MgMn2Pt3 (P4/mmm) was studied in r²SCAN, where its absolute local spin moment on Mn including SOC equals 4.04 μ_B. C16H12CoN2O6 (P21/c) was studied in r2SCAN+rVV10, where its E_f equals -0.3 eV atom⁻¹. Within r²SCAN, CaCuS₃Y (P2₁/m, monoclinic) is found to have a m*h,b of 0.46 m_0, a hole effective mass along a direction 8° from [101] of 23 m_0 and a hole effective mass along a direction 5° from [101̄] of 50 m_0. Ca3Fe2Hf2SiO12 (I41/acd) was studied in r2SCAN+U, where its absolute local spin moment on Fe including SOC equals 3.78 μ_B. Within r²SCAN, Ca2ZnN2 (C2/m) is found to have a band gap pressure coefficient of -14.2 meV/GPa, a theoretical bandgap volume deformation potential αV of 0.88 eV, a theoretical V(∂Eg^dir/∂V) of 0.88 eV and a bulk modulus (K) of 62.0 GPa. PtAu5 (Cmmm) was studied in r²SCAN, where its platinum 5d density of states at the Fermi energy per eV per platinum atom equals 0.58 and its gold 5d density of states at the Fermi energy per eV per gold atom equals 0.11. Within r2SCAN+rVV10, Ba2CuTe2F2 (P-4m2) is found to have a ħω_p of 2.12 eV, a root-mean-square Fermi velocity of 2.84 ×10⁵ m/s, an electrical resistivity times electron MFP of 32.7 ×10⁻¹⁶ Ω m², a lowest Drude plasma frequency of 0.44 eV, a maximum plasma frequency of 2.58 eV and a ρλ product along the best axis of 22.3 ×10⁻¹⁶ Ω m². Within r²SCAN, IrO₁₂Sc₆ (R3̄, rhombohedral) is found to have a net magnetization of 0.0 Bohr magnetons per atom. Within r²SCAN, CaAgP (P21/m) is found to have a bulk modulus B0 of 73 GPa. BaGeIrSn₂ (I4mm, tetragonal) was studied in r²SCAN, where its barium 5d density of states at the Fermi energy per eV per barium atom equals 0.28, its iridium 5d density of states at the Fermi energy per eV per iridium atom equals 0.42, its tin 5s density of states at the Fermi energy per eV per tin atom equals 0.073, its tin 5p density of states at the Fermi energy per eV per tin atom equals 0.33, its germanium 4s density of states at the Fermi energy per eV per germanium atom equals 0.032 and its germanium 4p density of states at the Fermi energy per eV per germanium atom equals 0.35. Cl₄CuPt (C2/c, monoclinic) was studied in r2SCAN+U+rVV10, where its ⟨V_Bader⟩(Cu) equals 10.7 Å^3, its ⟨V_Bader⟩(Pt) equals 20.5 Å^3 and its ⟨V_Bader⟩(Cl) equals 26.3 Å^3. Within r²SCAN, Mg₂PPd₈ (P4/mmm, tetragonal) is found to have a real part of the dielectric constant at a wavelength of 633 nm of -7.0 and a dielectric loss factor ε″ at 633 nm wavelength of 23. B₄MnZr (Pbam, orthorhombic) was studied in r²SCAN (remark: metallic, and in good metals electrons carry most of the heat), where its bulk-to-shear modulus ratio equals 1.11, its longitudinal wave velocity equals 9.25 km/s, its transverse speed of sound equals 5.92 km/s, its vm equals 6.50 km/s, its θ_Debye equals 933 K and its minimum lattice thermal conductivity equals 2.7 W/(m K). Within r2SCAN+rVV10, S₄SnTa (C2/m, monoclinic) is found to have a tin 5s density of states at the Fermi energy per eV per tin atom of 0.39, a tin 5p density of states at the Fermi energy per eV per tin atom of 0.035, a tantalum 5d density of states at the Fermi energy per eV per tantalum atom of 1.37 and a sulfur 3p density of states at the Fermi energy per eV per sulfur atom of 0.17. Within r2SCAN+rVV10, S₃TeTi₂ (Pm, monoclinic) is found to have a G of 21.4 GPa, a modulus of elasticity of 52.7 GPa, a Poisson's ratio ν of 0.23, a theoretical density of 4.07 g/cm³, a bulk modulus (K) of 26.6 GPa and a universal elastic anisotropy (AU) of 3.4. HfPd2Bi (P4/mmm) was studied in r²SCAN, where its C11 equals 177 GPa, its C12 equals 119 GPa, its C13 equals 102 GPa, its C33 equals 120 GPa, its C44 equals 38.8 GPa and its C66 equals 48.6 GPa. CsCa(CO3)F (P-62m) was studied in r²SCAN, where its basal-plane hole effective mass equals 5.2 m_0 and its effective hole mass along the crystallographic c axis equals 21 m_0. Within r²SCAN, Al₁₀Ir₂Y (Cmcm, orthorhombic) is found to have a ρλ product along the least favorable axis of 37.1 ×10⁻¹⁶ Ω m². Within HSE, Ge₂Hf₃Ru₃Si (P6̄2m, hexagonal) is found to have a theoretical band-gap energy of 0.0 eV. RuY₈Zn₂ (C2/m, monoclinic) was studied in r²SCAN, where its C46 equals 4.7 GPa. Within r²SCAN, CuF₅Mg (P2₁/c, monoclinic) is found to have an E_f of -2.5 eV atom⁻¹. Within r²SCAN, NiZn₄Zr (Pmma, orthorhombic) is found to have an E_f of -0.3 eV atom⁻¹. F₉KS₂ (P1̄, triclinic) was studied in r2SCAN+SOC, where its spin splitting of the valence band equals 0.00 meV, its α (VB spin splitting) equals 0.00 eV Å, its conduction-band spin splitting equals 0.00 meV and its conduction-band spin-splitting coefficient α equals 0.00 eV Å. OPScSr (Pmc2₁, orthorhombic) was studied in r²SCAN, where its electron DOS effective mass equals 1.2 m_0, its effective density of states in the conduction band at 300 K equals 3.4e+19 per cm³, its energy of the next conduction band above the lowest one equals 0.10 eV, its hole effective mass equals 0.70 m_0, its mh* (DOS) equals 0.66 m_0 and its VB effective density of states at 300 K equals 1.4e+19 per cm³.